At the HISS level, Se incorporated on the O sublattice in bixbyite indium sesquioxide (spin magnetic moments of 1 and 0 μB in charge states +3 and +2, respectively, metastable in charge state +2) (remark: it has rearranged away from the named sites; one charge is never the lowest (negative U); this method missed its lab check) shows a (+3/+2) thermodynamic transition level above the valence band edge of 1.46 eV and a (+3/+2) thermodynamic transition level below the conduction band edge of 2.09 eV.